compound; space group; functional; maximum longitudinal piezoelectric stress coefficient [C m⁻²]; maximum longitudinal piezoelectric strain coefficient [pC/N]; maximum shear piezoelectric coefficient d [pC/N]; magnitude of dh [pC/N]; maximum longitudinal piezoelectric voltage coefficient g33* [mV m/N]; maximum thickness-mode electromechanical coupling coefficient k_t² [%]
HfZrGe₂O₈; I4̄m2; DFT (r2SCAN); 0.03; 0.2; 0.4; 0.0; 1.2; 0.0
MnFeTi₂O₆; P1; PBEsol+U; 0.33; 2.0; 4.3; 0.7; 9.6; 0.2
Ba3Ga3TaSi2O14; P321; DFT (r2SCAN); 0.47; 5.4; 10.9; 0.0; 51.1; 1.4
ordered Mg₀.₁₂₅Cd₀.₈₇₅O; P3m1; DFT (r2SCAN); 1.59; 54.1; 65.0; 8.5; 255; 19.2
Bi12SiO20; I23; DFT (r2SCAN); 0.81; 13.5; 23.5; 0.0; 28.7; 1.5
ordered Mg₀.₅Cd₀.₅Te; R3m; r2SCAN+rVV10 and r2SCAN; 0.16; 4.2; 6.9; 0.2; 55.4; 0.5
Na₅WO₄N; Cmc2₁; DFT (r2SCAN); 0.26; 2.7; 4.6; 0.2; 27.9; 0.6
BaAs₂; Pc; r2SCAN+rVV10 and r2SCAN; 0.25; 5.7; 11.0; 0.6; 35.3; 0.6
Cu2C5NH4SCl; Pc; DFT (r2SCAN); 0.33; 10.5; 10.8; 7.0; 169; 4.5
Nb2Ru3Ge2; R3m; DFT (r2SCAN); 0.53; 2.8; 5.4; 0.6; 5.5; 0.2
CaZnOSe; P6₃mc; DFT (r2SCAN); 0.60; 7.8; 16.9; 2.9; 71.2; 3.1
AgAlTeSe; I2₁2₁2₁; r2SCAN+rVV10 and r2SCAN; 0.21; 5.3; 12.7; 0.0; 64.1; 0.7
AgZnGaSe₃; Cm; r2SCAN+rVV10 and r2SCAN; 0.18; 2.7; 5.2; 0.5; 31.2; 0.3
Ca₄Bi₆O₁₃; Amm2; DFT (r2SCAN); 0.82; 11.2; 20.7; 7.5; 74.2; 4.4
AgInTeSe; Cc; r2SCAN+rVV10 and r2SCAN; 0.20; 5.2; 10.8; 0.6; 48.7; 0.5
MnScInF₆; P312; r2SCAN+U and HSE06; 0.17; 6.7; 13.4; 0.0; 56.2; 0.3
Ni₂Mo₃O₈; P6₃mc; r2SCAN+U and HSE06; 0.54; 7.4; 18.7; 1.0; 70.5; 1.2
TbAl₃(BO₃)₄; R32; DFT (r2SCAN); 0.96; 5.9; 13.1; 0.0; 58.6; 2.5
Ga₄GeSb₂Se; I4̄2m; r2SCAN+rVV10 and r2SCAN; 0.42; 4.7; 8.4; 0.0; 30.6; 1.0
BeCN₂; I4̄2d; DFT (r2SCAN); 0.09; 1.0; 3.7; 0.0; 17.6; 0.1
Sr2(NO3)(OH)3; P-62m; DFT (r2SCAN); 0.24; 5.4; 10.8; 0.0; 75.2; 0.9
BaMnF₅; P2₁2₁2₁; r2SCAN+U and HSE06; 0.06; 1.1; 4.7; 0.0; 14.1; 0.1
ordered Ga₀.₇₅Al₀.₂₅P; P4̄3m; DFT (r2SCAN); 0.12; 0.8; 1.5; 0.0; 8.7; 0.1
Na₂ZnSi₂O₆; Fdd2; DFT (r2SCAN); 0.76; 8.4; 18.9; 5.2; 147; 9.1